Computed values

aqueous cleavage of the Si-N bond of SiCl(OH)2-NHSiH3 (a cluster model of nitride with leftover Cl) by H2F3⁻, 3 extra explicit H2O, [etchant] = 1 M, associative pathway / ωB97M-V/C-PCM//B3LYP-D4 (remark: this method missed its lab check; the change with temperature is unreliable; ωB97M-V's Si-N barriers are far below those from measured etch rates) / log10 of the per-bond transition state theory rate in s⁻¹ at 80 °C in 1 M etchant: 5.5
decomposition of adsorbed Rh(CH2CHCH2)(CO) to adsorbed Rh(CO) and adsorbed CH2CHCH2 on the Rh(100) surface / RPBE//rev-vdW-DF2 / ETS − EIS, with the adsorbed reactant as initial state: 0.20 eV
bare θ-TaN(0001), ending in Ta, O atom (in C5HF6O2; bonded to C, and to 3 Ta of the surface; one of 2 alike) of reacted hexafluoroacetylacetone (enol) (split into C5HF6O2 (on Ta) and H (on Ta)), 1.12 nm⁻² coverage / RPBE ΔSCF on r2SCAN+rVV10 geometries (remark: not checked against measurements; the surface is metastable, as it has a lower form; other products may be lower) / core-level O 1s binding-energy shift (relative to O bonded to C in gaseous Hhfac, after adding the adsorbate-free surface's work function): -1.19 eV
aqueous [La(C2HO4)(H2O)7]²⁺, capped square antiprismatic, singlet, ligand bound by 2 carboxyl O, protonated at carboxyl O; ligand, in any protonation state: oxalate / B3LYP-D4/C-PCM with no outer waters / shortest La–O bond distance to the ligand's carboxyl O: 2.571 angstrom / greatest interatomic distance between lanthanum and a carboxyl oxygen bonded to it: 2.729 angstrom / shortest La–Ow bond distance: 2.644 angstrom / longest La–OH2 bond length: 2.665 angstrom
Si0.5Ge0.5(100)-2×1 capped with one Cl per dimer atom, etch step (*Si)GeCl3 + Cl(g) → *Si• + GeCl4(g) (Cl• breaking the last Ge-Si back bond, from the Ge side; once the site has reacted with 2 Cl2), four-coordinate germanium site, initial bond distances 2.17, 2.18 and 2.19 Å to chlorine and 2.53 Å to silicon, 1.22 nm² cell / RPBE//r2SCAN+rVV10 (remark: r2SCAN+rVV10 missed its lab check on barriers; a lower path may exist; includes the strain of a crowded layer; one random arrangement of the alloy; semilocal DFT tends to lower or remove radicals' barriers) / activation energy Ea, referenced to the adsorbed state: 0.44 eV / reverse barrier from the adsorbed products: 5.41 eV / effective activation energy Ea,eff (largest uphill climb from any state to a later one, desorption included): 0.44 eV
breaking of the In-N bond in a cluster model of InN, InF2(H2O)-NHIn(OH)2(H2O), on reaction with HF in the aqueous phase, extra explicit waters: 3, etchant: 1 M, path: new group binds to the metal first / PBE0-D3(BJ)/SMD//B3LYP-D4 (remark: this method missed its lab check; includes the metal's uptake of water; the metal may hold too few waters; forms with a further bridge, which can be much lower, were left out) / complexation free energy at 25 °C (reactant complex minus separated reactants): -54.2 kJ/mol / activation free energy from the separated reactants to the first transition state (In–F bond formation) at 25 °C: -21.2 kJ/mol / ΔG(separated reactants → intermediate) at 25 °C, with the bond still intact and a new ligand other than water on the metal: -66.6 kJ/mol / Gibbs energy change from the separated reactants to transition state 2 (In–N bond scission accompanied by 2 hydrogen transfers) at 25 °C: 3.9 kJ/mol / relative free energy of the product complex (PC) at 25 °C, with the sum of the isolated reactants set to zero: -71.7 kJ/mol
clean Al(111), F atom (in F4Mo; bonded to Mo, and to Al of the surface; one of 3 alike) of reacted MoF6 (split into F4Mo (on Al) and 2 × F (on Al)), 0.91 nm⁻² coverage / RPBE ΔSCF on r2SCAN+rVV10 geometries (remark: its lab check passed, but had no case like this; other products may be lower) / F 1s core-level binding energy (CLBE, Fermi-level reference, aligned to one measured peak): 685.03 eV
the gas-phase silylation SiH2I2 + SiH2Cl2 → SiHCl2SiHI2 + H2 / CCSD(T)//ωB97X-D3(BJ) (remark: not checked against measurements) / 298 K reaction enthalpy: 6.5 kJ/mol
Co(CH2CHCH2)(CO)3 on the Si-terminated (111) surface of CoSi2 precovered with 6.1 I/nm², slab cell with a surface area of 1.49 nm² / rev-vdW-DF2 (remark: this method missed its lab check on clean surfaces; the search may have missed a lower arrangement of the layer) / binding energy to the surface (negative if bound): -0.44 eV / change in adsorbate binding energy from the clean surface (positive = weakened, negative = strengthened): 0.12 eV
gaseous MgCp(OSiMe3), name: (cyclopentadienyl)(trimethylsiloxo)magnesium / binary-encounter-Bethe (BEB) theory on G0W0 levels//ωB97X-D3(BJ) (remark: not checked against measurements) / electron energy at the ionization cross section maximum: 70 eV
[Sn(C2HO4)(H2O)3]⁺ in aqueous solution, roughly square pyramidal, singlet, ligand bound by 2 carboxyl O, protonated at carboxyl O; ligand, in any protonation state: oxalate / B3LYP-D4/C-PCM with no outer waters / highest harmonic vibrational frequency: 3819 cm⁻¹
alpha-quartz silica, S_{O}-O_{i} pair, charge +1, spin 1/2, about C1 symmetry, nucleus: O with 2 Si at 1.62 Å, 3.07 Å from the atom with the most spin / r2SCAN on HSE06 geometries / ¹⁷O quadrupolar coupling constant CQ: -4.98 MHz / Voronoi spin population of the atom: 0.026 electrons
amorphous gallium zinc oxide with an atomic Ga:Zn ratio of 1:2, Zn atom (bonded to 5 O at 1.94 to 2.23 Å), defect-free, melt-quenched sample 4 / HSE06 on r2SCAN geometries (remark: such values missed their lab check; a learned potential made the glass) / ⁶⁷Zn quadrupolar coupling constant C_Q: 28.3 MHz
amorphous In-Zn oxide (In:Zn = 2:1), In atom (bonded to 5 O; to 6 O without the defect; 2.98 Å from the defect) at interstitial H (charge -1; as H on metal; nearest metals In at 1.8 Å, In at 1.9 Å, Zn at 2.9 Å, In at 3.0 Å and In at 3.2 Å) / LAK on r2SCAN geometries (remark: such values missed their lab check, which had only other elements; a learned potential made the glass; usually not the lowest form at this charge) / quadrupole coupling constant C_Q of ¹¹⁵In: -145 MHz
C on O's site with added H near the interface of amorphous HfO2 on amorphous InGa3Zn2O8, 0.1 Å into the amorphous HfO2 from interface 1 / r2SCAN (remark: one site in one model; includes a wider rearrangement of the stack; not checked against measurements) / Eb(H) at constant q = 0 (vs. free H atom, Eb > 0 means bound): 3.00 eV
Si–Si oxidation by ClO⁻(aq) in silicon modeled as the SiF3-SiH3 cluster, 3 additional explicit water molecules, 1 M etchant, stepwise oxidation, alternative to the lowest pathway found / DLPNO-CCSD(T)/CBS//B3LYP-D4 plus ωB97M-V/SMD solvation (remark: this method missed its lab check; rough, as a constrained structure stands in for a saddle; only the oxidant's O transfer was searched, and its Cl transfer may be much faster) / ΔG‡ at 25 °C (maximum rise in G from the reactants or any prior minimum): 73.7 kJ/mol
h-boron nitride (P6_3/mmc), V_{B}, spin magnetic moments of 1 and 2 μB in charge states 0 and -1, respectively / r2SCAN (remark: may be a broken-symmetry spin state; such values missed their lab check) / emission FWHM at 0 K for electron capture in charge state 0: 0.49 eV / PL FWHM (0 K, hole capture, initial charge -1): 0.48 eV
InP (indium phosphide), Si_{In}-H_{i} pair, lowest-energy structure taken separately for each charge / HSE06 / minimum principal component of the elastic dipole tensor for q = 0 (positive = expansive): -6.1 eV / middle principal value of the elastic dipole tensor Pij at q = 0 (positive = expands the crystal): -6.1 eV / maximum eigenvalue of the elastic dipole tensor Pij for q = 0 (positive = expansive): -5.2 eV
monoclinic hafnia (P2_1/c), Ti_{Hf}-N_{i} pair, charge 0, spin 1/2, about C1 symmetry, nucleus: O with 1 N at 1.32 Å, 1 Ti at 1.94 Å and 2 Hf at 2.54 to 2.81 Å, part of the defect, 1.32 Å from the atom with the most spin / HSE06 (remark: this charge is never the stable one) / principal component of A(¹⁷O) with the smallest absolute value: 24.6 MHz / oxygen-17 hyperfine interaction tensor eigenvalue with the middle absolute value: 34.4 MHz / largest-magnitude principal value of the ¹⁷O hyperfine tensor: -156 MHz / core correction A1c to the ¹⁷O Fermi-contact hyperfine coupling: 54.2 MHz
Si-N bond cleavage in Si(NH2)(OH)2-NH2 (silicon nitride cluster model) by HO2⁻ in water, O-O bond of HO2⁻ retained, 3 extra explicit H2O, [etchant] = 1 M, associative pathway / PBE0-D3(BJ)/SMD//B3LYP-D4 (remark: this method missed its lab check; the change with temperature is unreliable; ωB97M-V's Si-N barriers are far below those from measured etch rates) / log10 of the per-bond transition state theory rate in s⁻¹ at 80 °C in 1 M etchant: 6.6
BPSG (Si28B6P4O75 model, Si:B:P = 14:3:2), reaction B-O + CH3OH → B-OCH3 + H-O of one molecule with one B-O bond, single site chosen for a low-energy product: bond length 1.35 Å, B under attack bound to 3 O, departing O bound to 1 B and 1 Si with a bond angle of 155° / PBE0-D3(BJ) on r2SCAN+rVV10 geometries (remark: the same calculation in r2SCAN+rVV10 missed its lab check on reaction energies; the glass is a bond-switching model; other bonds change too) / ΔE_rxn (vs. free molecule + empty glass, negative = favourable): -0.90 eV
CdS (cadmium sulphide) (F-43m), under [110] uniaxial tensile stress / RPBE / Cauchy stress at 15% tensile strain: 5.42 GPa / Cauchy stress at 17.5% tensile strain: 5.86 GPa / Cauchy stress at 20% tensile strain: 6.18 GPa / Cauchy stress at 22.5% tensile strain: 6.38 GPa / Cauchy stress at 25% tensile strain: 6.49 GPa / Cauchy stress at 26.4% tensile strain: 6.47 GPa
ferroelectric o-phase (Pca21) ZrO2 (001) layer between two grounded Ti-terminated TiN (111) contacts, 8 cation planes thick, rock-salt TiN strained to fit the film, abrupt single-domain model, polarization counted from cubic fluorite, with 1/2 H added for each outermost cation at its top interface, polarized away from the top interface / TASK on r2SCAN+rVV10 geometries (remark: the same calculation in HSE06 missed its lab check; a band edge is near the Fermi level in r2SCAN+rVV10, so carriers may spill into the film; electrons in the film probably pin an interface's barrier) / electron barrier Φe at the interface with negative bound polarization charge: 0.84 eV / φBn at the interface where P points from the film into the electrode: 0.17 eV / hole Schottky barrier height with polarization pointing away from the interface: 4.30 eV / hole injection barrier at the electrode to which the polarization points: 4.97 eV
gaseous CoF2(OH), name: difluoro(hydroxo)cobalt / G0W0@ωB97X-D3(BJ)//ωB97X-D3(BJ) (remark: not checked against measurements) / electron binding energy of occupied level 7, numbered downward from the highest with degenerate levels taken together: 14.3 eV / electron binding energy of occupied level 8, numbered downward from the highest with degenerate levels taken together: 14.6 eV / electron binding energy of occupied level 9, numbered downward from the highest with degenerate levels taken together: 14.6 eV / electron binding energy of occupied level 10, numbered downward from the highest with degenerate levels taken together: 15.1 eV / electron binding energy of occupied level 11, numbered downward from the highest with degenerate levels taken together: 15.3 eV / electron binding energy of occupied level 12, numbered downward from the highest with degenerate levels taken together: 15.7 eV
the gas-phase dissociation Ti(NMe2)3(O2CH) → Ti(NMe2)3 + O2CH / ωB97M-V//ωB97X-D3(BJ) (remark: not checked against measurements) / bond strength (BDE, 0 K): 4.93 eV
the aqueous cleavage of the Si-H bond of SiH(SiH3)2-H (a cluster model of silicon) by water, 6 further explicit waters, in pure water, associative path / ωB97M-V/SMD//B3LYP-D4 (remark: this method missed its lab check) / complexation free energy at 25 °C (reactant complex minus separated reactants): 25.6 kJ/mol / free energy ΔG of the reaction intermediate referenced to infinitely separated reactants (adduct, 25 °C): 107.6 kJ/mol / G_rel of TS2 (Si-H scission, 2 H transfers, T = 25 °C, isolated reactants as zero): 115.8 kJ/mol / relative free energy of the product complex (PC) at 25 °C, with the sum of the isolated reactants set to zero: -23.0 kJ/mol
Ruddlesden-Popper phase Sr5Ti4O13 with 2 La-for-Sr and 2 Na-for-Sr substitutions per 2 formula units, minimum-energy arrangement found, unstressed, SG P1, Ruddlesden-Popper parent axes a ≤ b, single domain, T = 0 K, fixed strain / r2SCAN+rVV10 with PBEsol's Born charges and ε∞ (remark: this method missed its lab check; its symmetry isn't settled; its force constants are noisier than usual) / b-axis polarization induced by a 1 MV/cm field of the softer polarity: 9.72 μC/cm2 / energy storage density at 1 MV/cm along b, in the softer direction: 4.56 J/cm³
protonolysis reaction Rh(CH3O)Cl2(g) + CH3OH(g) → Rh(CH3O)2Cl(g) + HCl(g) / r2SCAN-D4//ωB97X-D3(BJ) (remark: the same calculation in ωB97M-V missed its lab check on transition metals' reaction enthalpies) / 298 K reaction enthalpy: 19.2 kJ/mol
layer of O adatoms on the (110) surface of RuAl with mixed Al-Ru termination, slab cell with a surface area of 1.01 nm² / r2SCAN+rVV10//rev-vdW-DF2 (remark: not checked against measurements; the surface itself rearranges; at best metastable in rev-vdW-DF2; may be far too high, as forms that rebuild the surface were set aside; the slab's lower magnetic state isn't used) / average formation energy per adsorbate with respect to O2 gas, 15.8 adsorbates/nm²: -3.05 eV
Ir (iridium) (Fm-3m), Ti_Ir + H_i defect complex, cell with 108 lattice sites, defect–defect distance 3.37 Å, 3 bridging host atoms, H 6-fold coordinated to Ir / r2SCAN (remark: not checked against measurements) / binding energy of the complex (positive if association is favoured): 0.055 eV
Hf incorporated at one Si lattice site in the surface plane of NiSi(010) with mixed Ni–Si termination, indexed with b < a < c / rev-vdW-DF2 (remark: this method missed its lab check on pure metals) / substitution energy of Hf for Si relative to bulk Hf and bulk Si: -0.11 eV / energy change on moving the impurity to this site from an equivalent site 5.0 Å below the surface: -0.90 eV
clean Si(001)-2×1 with −1.5% in-plane biaxial strain, neutral S atom on Si's site, in-plane supercell area 2.29 nm² / r2SCAN+rVV10 (remark: this method missed its lab check; may include the trapping of the dopant's carrier) / segregation energy from the ninth to the top atomic layer, negative if favourable: -3.18 eV / segregation energy from the ninth to the second atomic layer, negative if favourable: -1.30 eV / third-layer segregation energy between the dimer rows, referenced to the ninth layer, negative if favourable: -0.20 eV